DFT results

A sheet of In4AlGa3S6Se2 was studied in TPSS (remark: doubtful: it includes the strain energy of another functional's geometry), where its mixing energy relative to isostructural In2Ga2S3Se and In2Al2S3Se sheets equals -3.260 meV/atom.